DFT (r2SCAN) predicts that O2 Sc2 Sr1 (P4/mmm, no. 123) has an enthalpy of formation of -2.40 eV atom⁻¹.

DFT (r2SCAN) gives Na3Os5Pb2 (P-3m1) an enthalpy of formation of -0.04 eV atom⁻¹.

DFT (r2SCAN) gives La3 O4 (P-3m1, no. 164) an enthalpy of formation of -3.42 eV atom⁻¹.

r²SCAN+rVV10 predicts that B6 C12 N7 (R-3c, no. 167) has an enthalpy of formation of -0.64 eV atom⁻¹.

r²SCAN+rVV10 gives Hf1 N4 Zn4 (C2/c, no. 15) an enthalpy of formation of -0.56 eV atom⁻¹.

r²SCAN+rVV10 gives Hg1 Te1 (Pnnm, no. 58) an enthalpy of formation of -0.15 eV atom⁻¹. Measurements on Hg1 Te1 (F-43m) find a formation enthalpy of -7.6 kcal/mol (298 K).

r²SCAN+rVV10 predicts that Ag1 Bi2 Ni1 Zn1 (P1, no. 1) has an enthalpy of formation of -0.04 eV atom⁻¹.

r²SCAN+rVV10 gives As1 Cd2 I1 (I-42d, no. 122) an enthalpy of formation of -0.35 eV atom⁻¹.

DFT (r2SCAN) predicts that B2 Ir1 Sc1 (Pnma, no. 62) (no spin) has an enthalpy of formation of -0.70 eV atom⁻¹.

r²SCAN+rVV10 gives Na<sub>6</sub>P<sub>4</sub>O<sub>10</sub>·4H<sub>2</sub>O (P-1, no. 2) an enthalpy of formation of -1.80 eV atom⁻¹.

DFT (r2SCAN) predicts that Ge2 Mg1 Mn2 Zn1 (P4mm, no. 99) has an enthalpy of formation of -0.17 eV atom⁻¹.

DFT (r2SCAN) predicts that Mn1 Nb2 Pd1 (I4/mmm, no. 139) has an enthalpy of formation of 0.08 eV atom⁻¹.